{"formula": "TlLaS2", "sg": "R-3m", "xc": "r²SCAN", "clamped-ion permittivity ε_∞ computed with the r2SCAN functional": 6.37}
{"formula": "NaHCl2", "sg": "C2/m, No. 12", "xc": "r²SCAN", "clamped-ion permittivity ε_∞ computed with the r2SCAN functional": 2.46}
{"formula": "KLaSe2", "sg": "P6_3/mmc, No. 194", "xc": "r²SCAN", "clamped-ion permittivity ε_∞ computed with the r2SCAN functional": 4.84}
{"formula": "K2SrZnBi2", "sg": "R-3m", "xc": "r²SCAN", "clamped-ion permittivity ε_∞ computed with the r2SCAN functional": 8.96}